First-principles data

According to harmonic transition-state theory on rev-vdW-DF2, the reaction Si2H6* + Cl* → SiH3SiH2* + HCl* on Si-terminated IrSi(011) (axes b < a < c) precovered with 8.9 Cl per nm² (1.57 nm² cell) (remark: this method missed its lab check on clean surfaces' barriers) has a log10 of the forward rate constant in s⁻¹ at 200 °C, per site at unit coverages of -2.4, a log10 of the forward rate constant in s⁻¹ at 300 °C, per site at unit coverages of 0.0, a log10 of the forward rate constant in s⁻¹ at 400 °C, per site at unit coverages of 1.7 and a log10(k_rev/s⁻¹) at 300 °C, per site at unit coverages of -6.7.

According to harmonic transition-state theory on rev-vdW-DF2, HCl* → Cl* + H* on Cl-precovered Mo(321) (7.2 Cl atoms/nm²) (1.11 nm² of surface per periodic cell) (remark: this method missed its lab check on clean surfaces' barriers; the saddle has no imaginary mode on a rigid slab; the saddle is mainly another motion than the bond's breaking) has a log10 k_fwd (s⁻¹) at 200 °C of 12.3, a log10 k_fwd (s⁻¹) at 300 °C of 12.2, a log10 k_fwd (s⁻¹) at 400 °C of 12.1 and a log10(k_rev/s⁻¹) at 300 °C, per site at unit coverages of -3.8.

At the harmonic transition-state theory on optB88-vdW//rev-vdW-DF2 level, the reaction Ru(cymene)(tmm)* → Ru(CH2C(CH)CH2)(cymene)* + H* on Ru(0001) precovered with 5.0 O per nm² (1.59 nm² cell, cymene: p-cymene, tmm: trimethylenemethane) (remark: the same calculation in rev-vdW-DF2 missed its lab check on clean surfaces' barriers; the barrier may be too low, as DFT didn't follow the whole path; may be too fast, as any rise to the separated fragments isn't counted) shows a log10 k_fwd (s⁻¹) at 200 °C of 8.2, a log10 k_fwd (s⁻¹) at 300 °C of 9.1 and a log10 k_fwd (s⁻¹) at 400 °C of 9.8.

According to harmonic transition-state theory on RPBE//rev-vdW-DF2, HCOOH(a) → HCO(a) + OH(a) on Rh(211) precovered with 2.8 × 10¹⁴ CH₂CHCH₂/cm² (1.07 nm² of surface per periodic cell) (remark: the layer rearranges into a higher form than its reference, and a lower one may exist; the reactant is unbound in this method, so this means little) has a log10 k_fwd (s⁻¹) at 200 °C of 3.8, a log10 k_fwd (s⁻¹) at 300 °C of 5.3 and a log10 k_fwd (s⁻¹) at 400 °C of 6.3.